## Sc(CH₃NCH₂)(N(CH₃)₂)2 on the Al/Sc-terminated Al₃Sc(111) surface
rev-vdW-DF2 results
shortest adsorbate-to-substrate Sc–Al bond distance: 2.86 Å
shortest Sc-Sc bond length at the adsorbate/surface interface: 3.23 Å
shortest adsorbate-to-substrate C–Al bond distance: 2.14 Å
shortest adsorbate-to-substrate C–Sc bond distance: 2.35 Å
shortest adsorbate-to-substrate H–Sc bond distance: 2.17 Å
shortest adsorbate-to-substrate N–Al bond distance: 2.03 Å

## fluorinated m-ZrO₂(1̄11) with 18.0 F/nm², reaction Zr* + F* + HBr(g) → ZrBr* + HF(g) at a top Zr atom (originally bonded to already come out onto the surface, 6.4 Å from its site, and has 6 F), surface: rebuilt, cell area: 1.33 nm²
HSE06-D3(BJ)//r²SCAN+rVV10 results
remark: not checked against measurements; a state may be metastable; the surface has many rebuilt forms, and lower ones may exist; the surface is metastable, as it has a lower form
energy change on ligand uptake: 0.10 eV

## SiCl₃N(CH₃)₂–ScSi(010) adsorption system (scandium/silicon surface termination, Miller indices in the c < a < b setting)
detailed balance with unit sticking on rev-vdW-DF2 results
remark: this method missed its lab check on binding energies; some starts fell apart, so it may be short-lived
base-10 logarithm of the desorption rate constant in s⁻¹ at 200 °C: 7.1
base-10 logarithm of the desorption rate constant in s⁻¹ at 300 °C: 8.8
base-10 logarithm of the desorption rate constant in s⁻¹ at 400 °C: 9.9

## adsorbate-free CoSi₂(111) cut to expose an intact Si-Co-Si sandwich layer, C atom (bonded to 3 H and Pt; 5.5 Å above the adsorbate-free surface's top heavy atom; one of 2 alike) of intact adsorbed Pt(MeCp)Me3, surface coverage 0.91 nm⁻²
r²SCAN ΔSCF on r²SCAN+rVV10 geometries results
remark: its lab check passed, but had no case like this; a charge-transfer final state, so the main line may lie higher
C 1s binding energy (referenced to the Fermi level, calibrated to one measured line): 284.28 eV

## gas-phase dissociative ionization e⁻ + Ta(NEt)Cl3 → Ta(NEt)Cl2 + Cl⁺ + 2 e⁻
ωB97M-V//ωB97X-D3(BJ) results
remark: not checked against measurements
E_th (thermochemical, 0 K): 17.86 eV

## scandium-doped wurtzite AlN (16.7% of cation sites) with dopants filling consecutive basal planes in turn, fully relaxed Al₄₀Sc₈N₄₈ supercell
DFT-LDA results
static k value perpendicular to the c-axis at fixed strain: 9.11
static relative permittivity ε_r along c at constant strain: 10.55

## dissociative ionization of gaseous Sn(GeH₃)Cl₃ to SnCl₃⁺ + GeH₃ + 2e⁻ by electron impact
r²SCAN-D4//ωB97X-D3(BJ) results
remark: not checked against measurements
E_th (thermochemical, 0 K): 11.25 eV

## gas-phase reaction TiCl3(NEtMe) → TiCl3(NHMe) + C2H4
PBE0-D3(BJ) results
remark: not checked against measurements
ΔH^‡(298 K), single step: 292.6 kJ/mol
activation entropy ΔS‡ at T = 298 K and p = 1 bar for a single step: 7 J/(mol K)

## amorphous In-Ga-Zn-O (In:Ga:Zn = 1:1:2), O atom (bonded to 3 Zn; to 4 Zn without the defect; 3.51 Å from the defect) at an O vacancy holding two H (charge 0; as two H on metals; the missing O was bonded to 3 In and 1 Zn; nearest metals In at 2.1 Å, Zn at 2.3 Å, In at 2.5 Å, In at 2.6 Å and Zn at 3.4 Å)
DFT (r2SCAN) results
remark: such values missed their lab check; a learned potential made the glass; includes a lasting rearrangement of the glass
¹⁷O NMR quadrupolar coupling parameter C_Q: 3.62 MHz
quadrupolar asymmetry: 0.39

## the reaction IrCp(CO)2* → Ir(CO)2* + (Cp)* on Ir(211)
harmonic transition-state theory on optB88-vdW//rev-vdW-DF2 results
remark: the same calculation in rev-vdW-DF2 missed its lab check on barriers; the barrier may be too low, as DFT didn't follow the whole path; it probably has a faster way to split; an earlier saddle may be higher
log10 of the reverse rate constant in s⁻¹ at 300 °C, per site at unit coverages: 5.8
log10 γ at 300 °C, γ = reaction probability per gas-surface collision: 0.0

## fluorosilicate glass (SiOF) with 7 atomic percent fluorine (model composition Si₃₆F₈O₆₈), one Ne atom, at the bottleneck of one simulation cell, within a ring of 7 Si and 7 O, centered 2.04 Å from the nearest atom of the unperturbed glass, shortest contact Ne···O 2.49 Å
r²SCAN+rVV10 results
remark: the glass is a bond-switching model
length of the diffusive jump over the energy barrier: 5.3 Å
maximum net displacement of a glass atom in the jump over the barrier: 0.2 Å
single-jump E_a from the less stable side (coarser settings): 0.23 eV
migration energy E_m for that individual jump from its deeper side, computed with coarser settings: 0.34 eV

## bixbyite In₂O₃, nearest-neighbor Si_In–Oᵢ pair, charge -1, on the In site with 6 O at 2.13 to 2.23 Å, atom: O with 3 In at 2.07 to 2.10 Å and 1 O at 2.68 Å, 3.1 Å from the defect
r²SCAN ΔSCF results
remark: such values missed their lab check
binding-energy shift of the O 1s photoemission peak from its position in the defect-free material: -1.07 eV
initial-state term of ΔE_B(O 1s) (defective minus perfect crystal): -1.19 eV
final-state contribution to the O 1s core-level shift relative to the perfect crystal: 0.12 eV

## L12 TiPd₃ (Pm3̄m, cubic), r2SCAN-relaxed structure
LAK + Boltzmann transport with a constant relaxation time results
remark: the same calculation in r2SCAN missed its lab check on Hall coefficients for a constant mean free path; the mean Hall coefficient's sign depends on the scattering that is assumed
ordinary low-field Hall coefficient R_H at 295 K (negative for electrons): 16.4 ×10⁻¹⁰ m³/C

## amorphous InGaZnO4 (cooled at 270 K/ps), Ga atom (bonded to 4 O; 3.86 Å from the defect) at interstitial H (charge -1; as H on metal; nearest metals In at 1.8 Å, In at 1.9 Å, In at 2.6 Å, Zn at 3.2 Å and In at 3.6 Å)
DFT (r2SCAN) results
remark: such values missed their lab check; a learned potential made the glass; usually not the lowest form at this charge; the sign means little, as η is near 1
⁷¹Ga QCC (C_Q): -14.3 MHz
quadrupolar asymmetry: 0.95

## non-crystalline Si₂N₂O with functional groups at areal densities of 1.7 nm⁻² (NH₂), 3.4 nm⁻² (OH) and 3.4 nm⁻² (NH), etch step (*NH)2(*O)Si(OH) + HF(g) → (*NH)2SiF(OH) + *OH (HF breaking the Si-O back bond, with a neighbouring group of the surface as the proton's relay), 1.18 nm² slab cell, reaction at the Si with starting bonds of 1.62 and 1.66 Å to O and 1.70 and 1.73 Å to N, of which the 1.66 Å one is cleaved
RPBE//r²SCAN+rVV10 results
remark: not checked against measurements; one patch of a glass that a learned potential made; one site of one small amorphous model; the surface is metastable, as it has a lower form
adsorption energy of the pre-reaction complex (negative if exothermic): -0.24 eV
reaction energy E_rxn of product formation at the best site located, referenced to infinitely separated reactants: -0.52 eV

## gas-phase dissociation WO2(OMe)2⁻ → WO(OMe)2⁻ + O
ωB97M-V//ωB97X-D3(BJ) results
remark: not checked against measurements
energy change on dissociation at 0 K: 7.22 eV